Ti$_4$AuGaC$_2$ (#187), neutral vacancy on the Ti sublattice ($\mathrm{V_{Ti}}$) (site 2 of 2), periodic cell with 32 atoms by PBEsol (remark: doubtful: the average over energy may be far from the value at the Fermi level itself, and can even change the other way) => near-Fermi-level density of states (DOS, window half-width ≈ 0.4 eV) 0.574 states/eV per atom
YTa$_7$Se$_4$ (#44), two solute atoms far from each other by HSE06+D3(BJ) => near-Fermi-level density of states (DOS, window half-width ≈ 0.4 eV) 0.323 states/eV per atom
magnetite (Fe3O4) (Fd-3m), Si substituting for O, 12.5% Si by optB88-vdW => near-Fermi-level density of states (DOS, window half-width ≈ 0.4 eV) 0.864 states/eV per atom, spin polarization near E$_F$ -70.10 %, net spin magnetic moment per cell 17.5 Bohr magnetons, highest spin moment of any atom 3.776 Bohr magnetons
WP$_2$ (#36), Li incorporated on the W sublattice ($\mathrm{Li_{W}}$), doped with 8.33% lithium by PBEsol => near-Fermi-level density of states (DOS, window half-width ≈ 0.4 eV) 0.215 states/eV per atom